DFT results

SCAN gives ordered PdSi<sub>2.5</sub>Ge<sub>0.5</sub>P<sub>2</sub> (space group P1) (-4.5% strain applied along the [010] axis) a theoretical E<sub>gap</sub> of 0.3 eV.

HISS gives Na<sub>4</sub>TeO<sub>5</sub> (space group I4) (lattice parameters set to Ag<sub>4</sub>TeO<sub>5</sub> values) a theoretical E<sub>gap</sub> of 4.3 eV.